| Compound | Space group | Case | Method | Remark | ΔE_sub [eV] |
|---|---|---|---|---|---|
| Ga1 In1 O6 Sc2 | R3 | Sn replacing Ga (Sn_Ga), 1 in 4 | PBEsol | doubtful: it includes the strain energy of another functional's geometry | 2.13 |
| Hf3 N6 Nb2 Zr1 | P3m1 | O replacing N (O_N) (site 2 of 6), 1 in 18 | MACE-MPA-0 (machine-learned potential) | - | -1.29 |
| Ga5BP6 | P3m1 | S substituting for P (site 3 of 6), 1 in 18 | SevenNet-l3i5 (machine-learned potential) | - | -0.31 |
| Cd2 Te3 Zn1 | I4̄m2 | Cu replacing Zn (Cu_Zn), 1 in 5 | PBEsol | doubtful | 1.11 |
| GaAlB4N6 | Cm | Pb substituting for Al, 1 in 6 | LDA | doubtful: it includes the strain energy of another functional's geometry | 10.26 |
| Ca1 F4 Mg1 | P4/mmm | Ag replacing Ca (Ag_Ca), 1 in 4 | PBEsol | - | 9.18 |
| B1 Re2 | I4/mcm | Cr replacing Re (Cr_Re), 1 in 16 | PBEsol | doubtful: it includes the strain energy of another functional's geometry | -0.63 |
| Ge1 O4 Si1 | Cmmm | B replacing Si (B_Si), 1 in 4 | PET-OMat-S (machine-learned potential) | - | 4.88 |
| Y2PdNiBi2 | R3m | Cu substituting for Ni, 1 in 4 | PBE | doubtful: it includes the strain energy of another functional's geometry | 0.71 |
| Hf1 Pd1 Si1 | Pnma | Ga replacing Si (Ga_Si), 1 in 8 | rev-vdW-DF2 | doubtful: it includes the strain energy of another functional's geometry | 0.70 |
| TaMoSe2Te2 | P3m1 | I substituting for Te (next to 3 Ta), 1 in 8 | rev-vdW-DF2 | - | -0.69 |
| Hg1 Mg2 | Pnma | Pb replacing Hg (Pb_Hg), 1 in 8 | PBEsol | - | 0.70 |
| Li2O | Fm-3m | Zn substituting for Li, 1 in 16 | PBE+D3 | doubtful: it includes the strain energy of another functional's geometry | 3.84 |
| Sc2AlN3 | Immm | Ti substituting for Sc, 1 in 10 | LDA | doubtful: it includes the strain energy of another functional's geometry | 0.17 |
| Cd5 Se1 Te5 Zn1 | P3m1 | As replacing Te (As_Te) (site 4 of 5), 1 in 15 | SevenNet-l3i5 (machine-learned potential) | - | 0.97 |
| SnSi4C5 | I-4m2 | N substituting for C (site 1 of 3), 1 in 25 | PET-MAD-S 1.6 (machine-learned potential) | - | -1.25 |